* 4-atom cobalt nucleus on the clean TiN(100) surface, lowest form found, unreacted with the surface: r2SCAN+rVV10 (remark: this method missed its lab check) per-atom dissociation energy of the supported cluster into isolated adatoms 0.96 eV, E<sub>detach</sub> (one atom to an isolated adatom) 1.52 eV, E<sub>b</sub> = (E<sub>slab</sub> + n E<sub>atom</sub> − E<sub>cluster</sub>/slab)/n 3.28 eV, fragmentation energy, N → 2 + 2 atoms, both fragments adsorbed 1.59 eV
* α-As2Te3 (C2/m), Cr on As's site, on the 4i site with 6 Te neighbours at a mean 2.87 Å, with the pure elements as reservoirs: HSE06 (remark: a hybrid suits this metal reservoir poorly; not checked against measurements) ΔH<sub>f</sub> (E<sub>F</sub> = E<sub>VBM</sub> + E<sub>g</sub>/2) -1.51 eV, equilibrium charge state for a mid-gap Fermi level 0.00 e, defect formation energy of the 0 charge state for E<sub>F</sub> at the valence band edge -1.51 eV